Simulation summary

According to PBEsol on HSE06 geometries, nickel replacing titanium (Ni$_{Ti}$) in anatase (TiO$_{2}$) (charge +1, spin 1/2, about Cs symmetry, nucleus: Ti with 6 O at 1.87 to 2.39 Å, 2.39 Å from the atom with the most spin) (remark: not checked against measurements; a lower, rearranged state exists) has a quadrupole coupling eQVzz/h of ⁴⁷Ti of 28.1 MHz.

At the HSE06 hybrid DFT level, silver replacing titanium (Ag$_{Ti}$) in antiferrodistortive SrTiO$_{3}$ (charge -1, spin 1, about C1 symmetry, nucleus: Ti with 6 O at 1.84 to 2.06 Å, 3.9 Å from the atom with the most spin, mean of 3 alike) (remark: not checked against measurements; some of the distortion may be the host's own) shows a quadrupole coupling eQVzz/h of ⁴⁷Ti of -15.3 MHz and a field-gradient asymmetry η of 0.26.